tetragonal Co₄Zn (space group #87), at 4 GPa
functional: DFT (r2SCAN)
ΔV/V0: -2.020 %

rhombohedral Al₂NP (space group #160), at 10 GPa
functional: DFT (r2SCAN)
ΔV/V0: -6.884 %

trigonal TaWMo₂N₄ (space group #164), at 12 GPa
functional: DFT (r2SCAN)
ΔV/V0: -2.971 %

rhombohedral AlBP₂ (space group #160), at 2 GPa
functional: DFT (r2SCAN)
ΔV/V0: -1.758 %

Cs2Na2Mg4As3P (space group I4mm), at 4 GPa
functional: DFT (r2SCAN)
ΔV/V0: -12.50 %

tetragonal plumbic chloride (PbCl₄) (space group #121), at 3 GPa
functional: HSE06+D3
ΔV/V0: -23.34 %

alpha-silver gallate, at 2.5 GPa
functional: DFT (r2SCAN)
ΔV/V0: -1.519 %

tetragonal HfZr₂PbO₈ (space group #121), at 5 GPa
functional: DFT (r2SCAN)
ΔV/V0: -2.570 %

tetragonal KMgBi (space group #129), at 4 GPa
functional: DFT (r2SCAN)
ΔV/V0: -12.23 %

tetragonal B₃As₂Sb (space group #119), at 2.5 GPa
functional: DFT (r2SCAN)
ΔV/V0: -1.882 %

rhombohedral GaAlO₃ (space group #160), at 1.5 GPa
functional: rev-vdW-DF2
ΔV/V0: -4.324 %

Sn2PbSi (space group P3m1), at 3 GPa
functional: DFT (r2SCAN)
ΔV/V0: -5.696 %